Simulation summary

1. HfMoN2 [P-6m2]: DFT (LDA) density of states within about 0.4 eV of the Fermi level 0.544 states/eV per atom
2. 4H-metallic silver(0001) slab [P6_3/mmc, no. 194], film thickness 7.1 Å: PBE+rVV10L surface energy 1.00 J/m2 [observed: Ag (Fm-3m): mean surface energy 1.14 J/m² (crystal-vapor)]
3. tetragonal Al3Ru2 [I4/mmm, no. 139], V_{Al}× (next to 9 Al and 5 Ru), supercell of 45 atoms: DFT-PBE density of states within about 0.4 eV of the Fermi level 0.384 states/eV per atom
4. tetragonal PdCo2Fe [P4mm, no. 99]: EAM (force field) shear modulus (Hill average) 51.20 GPa, Young's modulus (Hill average) 139.8 GPa, elastic constant C11 249.5 GPa, elastic constant C12 114.6 GPa, elastic constant C13 163.1 GPa, elastic constant C33 179.9 GPa
5. PbSnSTe [R3m], (11-20) surface, 6.6 Å film: DFT (LDA) electron affinity 4.33 eV
6. TaWTe4 [P-6m2], neutral W vacancy, 24-atom cell, from the pure elements: rev-vdW-DF2 formation energy 2.26 eV
7. rock-salt LaSe [Fm-3m], (110) surface, 6.4 Å film: rev-vdW-DF2 density of states within about 0.2 eV of the Fermi level 0.720 states/eV per atom
8. GeSi5C2 [Pmm2], neutral Si vacancy (site 5 of 5), 32-atom cell: DFT-PBE mean outward shift of the defect site's first shell of neighbours 0.326 Å, largest shift of a host atom 0.345 Å
9. C4Si [R-3m], neutral Si vacancy, 70-atom cell, C-rich: DFT-PBEsol formation energy 5.50 eV
10. monoclinic Sn2GeSiO8 [P2, no. 3], Ge_{Si}×, 48-atom supercell, elemental reference states: RPBE (remark: doubtful: it includes the strain energy of another functional's geometry) formation energy 3.54 eV
11. tetragonal Cu2Pt(001) slab [I4/mmm, no. 139], film thickness 9.8 Å: DFT (LDA) density of states within about 0.2 eV of the Fermi level 0.415 states/eV per atom
12. rhombohedral GaInSe2 [R3m, no. 160], Cd_{Ga}, substituted fraction x = 1/7: PET-OMat-S+D3(BJ) (machine-learned potential) substitution energy 0.40 eV